Computed values

[r2SCAN] HfC (hafnium(IV) carbide) (space group Fm-3m, No. 225), iridium diffusion via vacancies, on C's site, paired with a vacancy of C (remark: not checked against measurements; activation energies built on it missed their lab check): 3D migration barrier = 3.52 eV, E_saddle,max (solute hops) − E_min (solute–vacancy pair) = 1.38 eV
[PBEsol on r2SCAN geometries] TiSi (titanium monosilicide) (space group Pnma, No. 62), interstitial tungsten diffusion, axes b < c < a (remark: not checked against measurements; a lower path may be missing): migration energy along [010] = 1.04 eV, 3D migration barrier = 1.54 eV, highest saddle-point energy along the W diffusion path relative to bulk W = 6.76 eV, migration barrier for purely interstitial diffusion, without occupying a host lattice site = 0.33 eV
[r2SCAN] diffusion of the pair of substitutional Si and a vacancy on Ta sites along the Σ7 (21-30) twin boundary in WC-type TaN (remark: not checked against measurements): migration energy along [0001] = 3.77 eV, migration energy along [4-510] = 5.67 eV
[PBEsol] Ag (metallic silver), silver-vacancy-assisted migration of silver-site manganese, path: the lowest for long-range travel: activation energy for migration = 0.75 eV
[r2SCAN] diffusion of the interstitial O along the (112)[1-10] symmetric tilt grain boundary in θ-CuAl2 (remark: not checked against measurements; a path might leave an antisite behind): migration energy along [1-10] = 1.96 eV, migration energy along [11-1] = 1.96 eV, excess migration barrier over bulk for the easiest direction = 0.60 eV, migration barrier in the easiest direction minus the bulk's, plus the segregation energy = 0.40 eV
[optB86b-vdW on r2SCAN geometries] NiSi2 (nickel disilicide) (space group Fm-3m, No. 225), iridium diffusion via vacancies, on Ni's site, paired with a vacancy of Ni (remark: not checked against measurements; an upper bound; activation energies built on it missed their lab check): 3D migration barrier = 4.04 eV, E_saddle,max (solute hops) − E_min (solute–vacancy pair) = 2.65 eV
[RPBE on r2SCAN geometries] Mo3Si (trimolybdenum silicide) (space group Pm-3n, No. 223), interstitial titanium diffusion (remark: not checked against measurements): 3D migration barrier = 1.16 eV, highest saddle-point energy along the Ti diffusion path relative to bulk Ti = 7.22 eV, energy of the true interstitial relative to the lowest-energy configuration, in which it occupies a host site = 0.19 eV, migration barrier for purely interstitial diffusion, without occupying a host lattice site = 0.97 eV
[PBEsol] migration of the complex of substitutional S and a vacancy on Ir sites along the Σ3 (111) symmetric tilt grain boundary about [1-10] in CsCl-structured IrAl (remark: not checked against measurements; a path might leave an antisite behind; a lower path may exist): migration energy along [1-10] = 2.18 eV, migration energy along [11-2] = 2.18 eV, excess migration barrier over bulk for the easiest direction = -2.18 eV, migration barrier in the easiest direction minus the bulk's, plus the segregation energy = -3.66 eV
[r2SCAN] Al3Ru2 (space group I4/mmm, No. 139), lanthanum diffusion via vacancies, on Ru's site, paired with a vacancy of Ru (remark: not checked against measurements; activation energies built on it missed their lab check): migration energy in the (001) plane = 4.13 eV, upper bound on the migration barrier for three-dimensional diffusion = 8.35 eV, E_saddle,max (solute hops) − E_min (solute–vacancy pair) = 4.13 eV
[optB86b-vdW on r2SCAN geometries] TiB2 (titanium diboride) (space group P6/mmm, No. 191), interstitial gold diffusion (remark: not checked against measurements): migration energy in the (001) plane = 2.71 eV, upper bound on the migration barrier for three-dimensional diffusion = 3.27 eV, energy of the true interstitial relative to the lowest-energy configuration, in which it occupies a host site = 2.31 eV, migration barrier for purely interstitial diffusion, without occupying a host lattice site = 0.40 eV
[PBEsol] diffusion of the pair of substitutional P and a vacancy on Al sites along the Σ5 (310)[001] symmetric tilt grain boundary in L12 Al3Sc (remark: not checked against measurements): migration energy along [001] = 1.80 eV, migration energy along [1-30] = 1.82 eV, excess migration barrier over bulk for the easiest direction = 0.66 eV, migration barrier in the easiest direction minus the bulk's, plus the segregation energy = -1.30 eV
[PBEsol] diffusion of the pair of substitutional Cl and a vacancy on Al sites along the coincidence interface of Al3Sc(111) with N-terminated WC-type TaN(0001), matched at 1:4 surface cells, rotated by 0°, TaN strained by -1.6% and -1.6% (remark: the same calculation in r2SCAN missed its lab check; an idealized interface; a lower path may exist): migration energy along [10-1] = 1.66 eV, migration energy along [-12-1] = 1.66 eV, excess migration barrier over bulk for the easiest direction = 0.15 eV, migration barrier in the easiest direction minus the bulk's, plus the segregation energy = -0.84 eV